1. Gd4O4(BO3)Cl (P21/c): DFT (r2SCAN) electrons per atom (filled shells, Gd 5d) 1.2, band centre from the valence band top (filled shells, Gd 5d) -2.27 eV, electrons per atom (filled shells, Gd 4f) 7.1, band centre from the valence band top (filled shells, Gd 4f) -2.19 eV, electrons per atom (filled shells, B 2p) 1.0, band centre from the valence band top (filled shells, B 2p) -4.62 eV
2. Cs2KAcBr6 (P21/c): r2SCAN+rVV10 electrons per atom (filled shells, Cs 5p) 6.0, band centre from the valence band top (filled shells, Cs 5p) -6.15 eV, electrons per atom (filled shells, K 3p) 6.0, band centre from the valence band top (filled shells, K 3p) -11.30 eV, electrons per atom (filled shells, Ac 6d) 1.7, electrons per atom (filled shells, Ac 5f) 0.4
3. hexagonal Tb-Cu-In compound TbCuIn (P-62m): DFT (r2SCAN) electrons per atom (filled shells, Tb 5d) 2.2, band centre from the Fermi level (filled shells, Tb 5d) -2.13 eV, electrons per atom (filled shells, Cu 3d) 9.7, band centre from the Fermi level (filled shells, Cu 3d) -3.31 eV, electrons per atom (filled shells, In 5s) 1.2, band centre from the Fermi level (filled shells, In 5s) -5.89 eV
4. NiCuZnGa (P4mm): DFT (r2SCAN) electrons per atom (filled shells, Ga 4s) 1.2, band centre from the Fermi level (filled shells, Ga 4s) -7.68 eV, electrons per atom (filled shells, Ga 4p) 2.7, band centre from the Fermi level (filled shells, Ga 4p) -4.58 eV
5. monoclinic bismuth palladium scandium selenide BiPdScSe<sub>3</sub> (P2<sub>1</sub>/m): r2SCAN+rVV10 electrons per atom (filled shells, Bi 6s) 1.9, band centre from the valence band top (filled shells, Bi 6s) -10.85 eV, electrons per atom (filled shells, Bi 6p) 2.4, electrons per atom (filled shells, Pd 4d) 9.2, band centre from the valence band top (filled shells, Pd 4d) -3.02 eV, electrons per atom (filled shells, Sc 3d) 1.7
6. LaTiO3 (R-3c): r2SCAN+U electrons per atom (filled shells, La 5d) 1.2, band centre from the valence band top (filled shells, La 5d) -5.33 eV, electrons per atom (filled shells, La 4f) 0.2, band centre from the valence band top (filled shells, La 4f) -4.20 eV, electrons per atom (filled shells, Ti 3d) 2.1, band centre from the valence band top (filled shells, Ti 3d) -3.64 eV
7. orthorhombic rubidium gold oxide Rb<sub>4</sub>AuO (Cmcm): r2SCAN+rVV10 electrons per atom (filled shells, Rb 4p) 6.0, band centre from the Fermi level (filled shells, Rb 4p) -12.63 eV, electrons per atom (filled shells, Au 5d) 9.9, band centre from the Fermi level (filled shells, Au 5d) -4.19 eV, electrons per atom (filled shells, O 2p) 5.4, band centre from the Fermi level (filled shells, O 2p) -1.52 eV
8. orthorhombic In(SH)S (Pmn2<sub>1</sub>): DFT (r2SCAN) electrons per atom (filled shells, In 5s) 0.9, band centre from the valence band top (filled shells, In 5s) -5.88 eV, electrons per atom (filled shells, In 5p) 1.5, electrons per atom (filled shells, H 1s) 0.6, band centre from the valence band top (filled shells, H 1s) -5.07 eV, electrons per atom (filled shells, S 3p) 4.6
9. HfTiRh4Zn2 (P4/mmm): DFT (r2SCAN) electrons per atom (filled shells, Zn 3d) 10, band centre from the Fermi level (filled shells, Zn 3d) -7.33 eV
10. Cs4Ge(P2S6)2 (C2/c): r2SCAN+rVV10 electrons per atom (filled shells, Cs 5p) 6.0, band centre from the valence band top (filled shells, Cs 5p) -7.10 eV, electrons per atom (filled shells, Ge 4s) 1.2, band centre from the valence band top (filled shells, Ge 4s) -10.28 eV, electrons per atom (filled shells, Ge 4p) 2.2, electrons per atom (filled shells, P 3p) 2.9
11. tetragonal Ta-Nb-Ga compound Ta<sub>2</sub>NbGa (P4/mmm): DFT (r2SCAN) electrons per atom (filled shells, Ga 4p) 2.5, band centre from the Fermi level (filled shells, Ga 4p) -3.11 eV
12. RbKAs3 (Fmmm): r2SCAN+rVV10 electrons per atom (filled shells, Rb 4p) 6.0, band centre from the valence band top (filled shells, Rb 4p) -12.28 eV, electrons per atom (filled shells, K 3p) 6.0, band centre from the valence band top (filled shells, K 3p) -14.78 eV, electrons per atom (filled shells, As 4s) 1.7, band centre from the valence band top (filled shells, As 4s) -10.93 eV
13. tetragonal Sr-Zn compound SrZn<sub>12</sub> (I4/mmm): DFT (r2SCAN) electrons per atom (filled shells, Zn 3d) 10, band centre from the Fermi level (filled shells, Zn 3d) -7.69 eV
14. MgRh2Ga5 (Immm): DFT (r2SCAN) electrons per atom (filled shells, Rh 4d) 8.5, band centre from the Fermi level (filled shells, Rh 4d) -2.90 eV, electrons per atom (filled shells, Ga 4s) 1.0, band centre from the Fermi level (filled shells, Ga 4s) -6.76 eV, electrons per atom (filled shells, Ga 4p) 2.1, band centre from the Fermi level (filled shells, Ga 4p) -4.18 eV
15. tetragonal Hf-V-Ga compound HfV<sub>2</sub>Ga<sub>4</sub> (I4/mmm): DFT (r2SCAN) electrons per atom (filled shells, Hf 5d) 3.1, band centre from the Fermi level (filled shells, Hf 5d) -2.43 eV, electrons per atom (filled shells, V 3d) 4.0, band centre from the Fermi level (filled shells, V 3d) -1.90 eV, electrons per atom (filled shells, Ga 4s) 1.0, band centre from the Fermi level (filled shells, Ga 4s) -7.51 eV
16. tetragonal lanthanum yttrium sulfide LaYS<sub>2</sub> (P4/mmm): DFT (r2SCAN) electrons per atom (filled shells, La 5d) 2.2, electrons per atom (filled shells, La 4f) 0.2, band centre from the Fermi level (filled shells, La 4f) -2.60 eV, electrons per atom (filled shells, Y 4d) 2.0, electrons per atom (filled shells, S 3p) 4.5, band centre from the Fermi level (filled shells, S 3p) -5.07 eV
17. monoclinic C<sub>3</sub>H<sub>9</sub>ClOPdS (P2<sub>1</sub>/c): r2SCAN+rVV10 electrons per atom (filled shells, Pd 4d) 9.0, band centre from the valence band top (filled shells, Pd 4d) -1.60 eV, electrons per atom (filled shells, H 1s) 0.7, band centre from the valence band top (filled shells, H 1s) -5.84 eV, electrons per atom (filled shells, C 2p) 3.4, band centre from the valence band top (filled shells, C 2p) -4.74 eV
18. cubic tantalum iron germanide Ta<sub>4</sub>Fe<sub>7</sub>Ge<sub>6</sub> (Im-3m): DFT (r2SCAN) electrons per atom (filled shells, Ge 4p) 3.1, band centre from the Fermi level (filled shells, Ge 4p) -4.36 eV
19. triclinic C<sub>10</sub>H<sub>13</sub>N<sub>2</sub>O<sub>7</sub>Re (P-1): r2SCAN+rVV10 electrons per atom (filled shells, N 2p) 4.0, band centre from the valence band top (filled shells, N 2p) -5.70 eV, electrons per atom (filled shells, H 1s) 0.6, band centre from the valence band top (filled shells, H 1s) -5.86 eV, electrons per atom (filled shells, Re 5d) 5.7, band centre from the valence band top (filled shells, Re 5d) -2.04 eV
20. tetragonal Fe-Ru-Al compound FeRu<sub>3</sub>Al<sub>4</sub> (I4/mmm): DFT (r2SCAN) electrons per atom (filled shells, Fe 3d) 6.7, band centre from the Fermi level (filled shells, Fe 3d) -2.76 eV, electrons per atom (filled shells, Ru 4d) 7.7, band centre from the Fermi level (filled shells, Ru 4d) -2.32 eV, electrons per atom (filled shells, Al 3p) 2.1, band centre from the Fermi level (filled shells, Al 3p) -3.94 eV
21. orthorhombic Sc-Hf-Zr compound Sc<sub>3</sub>HfZr<sub>2</sub> (Pmmn): DFT (r2SCAN) electrons per atom (filled shells, Sc 3d) 1.8, band centre from the Fermi level (filled shells, Sc 3d) -1.06 eV, electrons per atom (filled shells, Hf 5d) 3.1, band centre from the Fermi level (filled shells, Hf 5d) -1.29 eV, electrons per atom (filled shells, Zr 4d) 3.2, band centre from the Fermi level (filled shells, Zr 4d) -1.29 eV
22. tetragonal ordered Ge<sub>0.5</sub>Si<sub>0.5</sub>O<sub>2</sub> (I-4): DFT (r2SCAN) electrons per atom (filled shells, Ge 4s) 0.5, band centre from the valence band top (filled shells, Ge 4s) -7.59 eV, electrons per atom (filled shells, Ge 4p) 1.0, band centre from the valence band top (filled shells, Ge 4p) -4.05 eV, electrons per atom (filled shells, Si 3p) 0.9, band centre from the valence band top (filled shells, Si 3p) -3.63 eV
23. tetragonal barium chromium fluoride BaCrF<sub>4</sub> (I4/mcm): r2SCAN+U electrons per atom (filled shells, Ba 5p) 5.9, band centre from the valence band top (filled shells, Ba 5p) -11.65 eV, electrons per atom (filled shells, Cr 3d) 4.3, band centre from the valence band top (filled shells, Cr 3d) -0.98 eV, electrons per atom (filled shells, F 2p) 5.8, band centre from the valence band top (filled shells, F 2p) -4.74 eV
24. Co3FeN4 (I-42m): DFT (r2SCAN) electrons per atom (filled shells, Co 3d) 7.4, band centre from the Fermi level (filled shells, Co 3d) -2.86 eV, electrons per atom (filled shells, Fe 3d) 6.4, band centre from the Fermi level (filled shells, Fe 3d) -3.04 eV, electrons per atom (filled shells, N 2p) 4.1, band centre from the Fermi level (filled shells, N 2p) -5.83 eV
25. rhombohedral Y-Rh-Pt compound Y<sub>3</sub>RhPt<sub>8</sub> (R3m): DFT (r2SCAN) electrons per atom (filled shells, Y 4d) 2.0, band centre from the Fermi level (filled shells, Y 4d) -3.12 eV, electrons per atom (filled shells, Rh 4d) 8.4, band centre from the Fermi level (filled shells, Rh 4d) -1.54 eV, electrons per atom (filled shells, Pt 5d) 8.9, band centre from the Fermi level (filled shells, Pt 5d) -3.57 eV
26. YbBCO (Ba<sub>2</sub>YbCu<sub>3</sub>O<sub>7</sub>): DFT (r2SCAN) electrons per atom (filled shells, Cu 3d) 9.2, band centre from the Fermi level (filled shells, Cu 3d) -2.79 eV, electrons per atom (filled shells, O 2p) 5.1, band centre from the Fermi level (filled shells, O 2p) -2.76 eV
27. orthorhombic cesium titanium vanadium fluoride CsTiVF<sub>6</sub> (Imma): r2SCAN+U electrons per atom (filled shells, F 2p) 5.7, band centre from the valence band top (filled shells, F 2p) -6.90 eV
28. orthorhombic barium yttrium nickel oxide BaY<sub>2</sub>NiO<sub>5</sub> (Immm): r2SCAN+U electrons per atom (filled shells, Ba 5p) 5.9, band centre from the valence band top (filled shells, Ba 5p) -11.84 eV, electrons per atom (filled shells, Y 4d) 1.3, band centre from the valence band top (filled shells, Y 4d) -3.05 eV, electrons per atom (filled shells, Ni 3d) 8.2, band centre from the valence band top (filled shells, Ni 3d) -2.92 eV
29. rhombohedral Y-Ni-Ag compound Y<sub>3</sub>Ni<sub>8</sub>Ag (R3m): DFT (r2SCAN) electrons per atom (filled shells, Y 4d) 2.4, band centre from the Fermi level (filled shells, Y 4d) -2.56 eV, electrons per atom (filled shells, Ni 3d) 8.9, band centre from the Fermi level (filled shells, Ni 3d) -1.77 eV, electrons per atom (filled shells, Ag 4d) 9.8, band centre from the Fermi level (filled shells, Ag 4d) -5.08 eV
30. triclinic Pd-Pt-Au compound Pd<sub>5</sub>Pt<sub>2</sub>Au<sub>2</sub> (P-1): DFT (r2SCAN) electrons per atom (filled shells, Pd 4d) 9.3, band centre from the Fermi level (filled shells, Pd 4d) -2.44 eV, electrons per atom (filled shells, Pt 5d) 9.0, band centre from the Fermi level (filled shells, Pt 5d) -2.77 eV, electrons per atom (filled shells, Au 5d) 9.7, band centre from the Fermi level (filled shells, Au 5d) -4.13 eV
31. TlEuBr3 (Cmcm): r2SCAN+rVV10 electrons per atom (filled shells, Br 4p) 5.4, band centre from the valence band top (filled shells, Br 4p) -4.55 eV
32. tetragonal rhodium zinc germanide Rh<sub>4</sub>Zn<sub>3</sub>Ge (I4/mmm): DFT (r2SCAN) electrons per atom (filled shells, Ge 4p) 2.9, band centre from the Fermi level (filled shells, Ge 4p) -4.61 eV